Simulation summary

| compound | system | theory | remark | ¹⁷O quadrupolar coupling constant C_Q [MHz] | EFG asymmetry parameter η |
|---|---|---|---|---|---|
| amorphous multicomponent oxide with In, Ga and Zn cations in a mole ratio of 2:1:1 | O atom (bonded to 1 Ga and 2 Zn; 3.98 Å from the defect) at interstitial H (charge -1; as a hydroxyl; nearest metals In at 2.5 Å, In at 2.7 Å, Zn at 2.7 Å, In at 2.8 Å and Ga at 3.0 Å) | r2SCAN | such values missed their lab check; a learned potential made the glass; metals trap two of the electrons, and in HSE06 such forms are almost never as stable as charge +1; includes a lasting rearrangement of the glass | 5.69 | 0.32 |